Calculated properties

| crystal | symmetry | system | theory | remark | highest-frequency Γ mode without LO–TO splitting [cm^-1] |
|---|---|---|---|---|---|
| tetragonal ordered HgSe$_{0.5}$S$_{0.5}$ | P$\bar{4}$m2 | biaxially strained by -3.6% in the (100) plane | Stillinger-Weber (force field) | without LO-TO splitting | 348 |